DFT results

We ran r²SCAN+rVV10 on B1 Pt4 Si1 (C2/m, No. 12) and found that its density of states N(E) averaged over approximately EF ± 0.2 eV is 0.138 states/eV per atom.
We ran vdW-DF2 on Hg2 Pb2 Se5 Sn1 (R3m, No. 160) (remark: doubtful: it includes the strain energy of another functional's geometry) and found that its enthalpy of formation is -0.2 eV per atom.
When Fe1 Ni9 Zn2 (P4/mmm, No. 123) (under an applied pressure of 2.5 GPa) is calculated with MGGAC, the total magnetic moment per atom is 0.7 Bohr magnetons per atom.
When Al3 Nb1 (Pmm2, No. 25) is calculated with LDA, the optical reflectivity at a wavelength of 589 nm is 56.91 %, the real refractive index (589 nm) is 4.844, the extinction coefficient at 589 nm is 3.289, the real refractive index (193 nm) is 0.754 and the extinction coefficient at 193 nm is 2.833.
When TaNb5C3Te6 (Cm) (on the lattice of TaNb5C3Se6) is calculated with r²SCAN+D3(BJ), the ⟨dNN⟩ is 2.426 angstrom and the average distance from the Te site to its 3 nearest neighbors is 2.759 angstrom.
We ran WC on Ir8Ni3 (C2/m) (at 5 GPa) and found that its density of states N(E) averaged over approximately EF ± 0.4 eV is 1.173 states/eV per atom.
When Al1 Fe1 Si1 (I4mm, No. 107) is calculated with GGA-PBEsol, the lowest zone-center optical phonon frequency (negative if imaginary) is 272.6 cm-1.
We ran rev-vdW-DF2 on I2 O1 Te1 (P21/c, No. 14) (under an applied pressure of 1 GPa) and found that its cell parameter a is 9.911 angstrom, its unit-cell parameter b is 5.821 angstrom, its cell length c is 8.697 angstrom, its mass density is 5.459 g/cm³, its ⟨dNN⟩ is 2.407 angstrom and its mean first-shell distance at the Te site is 1.922 angstrom.
We ran r²SCAN on urea (CH4N2O) and found that its hole conductivity effective mass (directional harmonic mean) is 4.991 m_e.
When Br1 Cs1 Fe1 I2 (C2/m, No. 12) (ferromagnetic alignment) is calculated with mTASK, the total magnetic moment per atom is 0.8 Bohr magnetons per atom.
When MnPd2In (Fm-3m) (+3% biaxial strain in the (001) plane) is calculated with LDA, the cell volume per atom is 15 Å3/atom.
When Mo5 Ti3 (P4/mmm, No. 123) is calculated with GGA-PBEsol, the enthalpy of formation is -0.1 eV per atom.